Within HSE06, vanadium on the Ti site in rutile (titanium dioxide) (with the pure elements as reservoirs) (remark: a hybrid suits this metal reservoir poorly; not checked against measurements) is found to have a formation energy with the Fermi level at midgap of 1.82 eV, an energetically most favorable charge state, Fermi level halfway between VBM and CBM of 0.00 e, a formation energy at the VBM for charge state +1 of 0.16 eV, a formation energy at the VBM for charge state 0 of 1.82 eV, a formation energy at the VBM for charge state -1 of 4.04 eV and a formation energy at the VBM for charge state -3 of 9.79 eV.